Calculated properties

crystal	symmetry	functional	remark	enthalpy of formation [eV per atom]
CdTi3C	Pm-3m, no. 221	GGA-PBEsol	-	-0.5
TiSiC2	R3m, no. 160	DFT-LDA	doubtful: it includes the strain energy of another functional's geometry	-0.1